r²SCAN gives interstitial H (charge 0; as H on metal; nearest metals Zn at 1.7 Å, In at 2.1 Å, In at 2.4 Å, In at 3.0 Å and In at 3.3 Å) in amorphous indium-zinc oxide (1:1 In:Zn) (remark: not checked against measurements; a learned potential made the glass; the structure isn't a minimum in HSE06; this form is never the stable one in HSE06) a standard deviation of the whole ESR pattern from In, Ga and H hyperfine splittings of 20.0 mT, a standard deviation of the whole ESR pattern from In, Ga and H hyperfine splittings (without the nucleus that adds most) of 14.6 mT and a participation ratio of the spin (as a share of a cell of about 160 atoms) of 0.053.